PET-MAD, by classical dynamics predicts that NiSnSb2 (P-1) (temperature: 1200) has a mean linear thermal expansion coefficient from 300 to 1200 K by molecular dynamics with a universal interatomic potential of 14.0 10⁻⁶/K.